Ru (ruthenium metal) (space group P63/mmc), solute element Cu at the (0001)-oriented free surface, unreconstructed vicinal (01-19) surface, close-packed A-type step (square microfacet), alternating A and B steps, average terrace width 10.5 Å, one Cu per 8.1 Å of step length, Cu adatom at an fcc hollow site on the terrace | DFT (PBEsol) (remark: not checked against measurements; on a coarse k-mesh) | energy relative to the most stable adatom site on the terrace 0.02 eV
rutile TiO2 with 2 Al for Ti and 1 O vacancy in 16 formula units, lowest arrangement found, stress-free | HSE06 on r²SCAN+rVV10 geometries (remark: not checked against measurements) | energy relative to 0.875 rutile TiO2 + 0.063 corundum Al2O3 81.3 meV per formula unit
Si4O5N2/Si(001) interface with a nearby oxygen vacancy, 0.3 Å into the amorphous Si4O5N2 from interface 1, total charge 0, reaction: Si-Si + NH3 → Si-NH2 + H-Si | HISS (remark: one path at one site in one model; an end point may not be fully relaxed; more than one step, with one saddle converged; the path dips below its start; not checked against measurements) | energy barrier from the initial state to the transition state 2.23 eV
pristine CoSi2(111) terminated by a complete Si–Co–Si triple layer, surface Si atom (bonded to 3 Co and 3 Si, and to N of the adsorbate; 0.1 Å below the adsorbate-free surface's top heavy atom) beside intact adsorbed aniline, coverage = 0.91/nm2 | RPBE ΔSCF on r²SCAN+rVV10 geometries (remark: its lab check passed, but had no case like this) | binding energy of the Si 2p3/2 photoemission line (zero at the Fermi level, calibrated using one measured line) 99.57 eV | Si 2p3/2 BE shift from the substrate signal 0.07 eV
gas-phase reaction AsH2(NEt2) → AsH + HNEt2 | PBE0-D3(BJ) (remark: not checked against measurements) | reaction enthalpy at 298 K 119.0 kJ/mol | entropy of reaction, ΔS_rxn (T = 298 K, P = 1 bar) 153 J/(mol K)
3C-SiC (F-43m) containing 1.8×10²¹ cm⁻³ of substitutional B_Si (3.7% of the Si sublattice), periodic charge-neutral doping, pristine r2SCAN lattice constants | r2SCAN meta-GGA (remark: not checked against measurements) | change in the hole Fermi energy due to spin-orbit coupling (measured down from the valence band edge, rigid-band undoped host, same hole count) 0.005 eV
amorphous HfO2 with 6.7 F per nm², reaction F* + BuSH → SBu* + HF (BuSH = butanethiol), 1.19 nm² cell, gas at 10 Pa | transition-state theory on r²SCAN+rVV10 (remark: this method missed its lab check on sticking probabilities; includes a rearrangement of the surface; one patch of a glass that a learned potential made; other bonds change too; the slab has a lower form) | common logarithm of the net per-site reaction rate in s⁻¹ at 150 °C, competition from other reactions ignored -7.2 | common logarithm of the net per-site reaction rate in s⁻¹ at 250 °C, competition from other reactions ignored -4.2 | common logarithm of the net per-site reaction rate in s⁻¹ at 350 °C, competition from other reactions ignored -3.3 | common logarithm of the net per-site reaction rate in s⁻¹ at 450 °C, competition from other reactions ignored -2.7
amorphous SiO2 with 4.1 OH per nm², reaction O-[C6H15Si]* + MoO2Cl2 → O-MoOCl2(O[C6H15Si])* at a full inhibitor layer of butyl(dimethylamino)dimethylsilane (bound by SiMe2(nBu)(NMe2) + H* → SiC6H15* + C2H7N; 2.1 per nm²), less one molecule per cell,, 1.45 nm² cell, gas at 10 Pa | transition-state theory on rev-vdW-DF2//r²SCAN+rVV10 (remark: not checked against measurements; an unconfirmed saddle; one patch of a glass that a learned potential made; the product can fall back, so it assumes a further step that takes 1 s; the slab has a lower form; with estimated vibrations) | common logarithm of the net per-site reaction rate in s⁻¹ at 250 °C, competition from other reactions ignored -10.5 | common logarithm of the net per-site reaction rate in s⁻¹ at 400 °C, competition from other reactions ignored -10.8 | common logarithm of the net per-site reaction rate in s⁻¹ at 550 °C, competition from other reactions ignored -11.4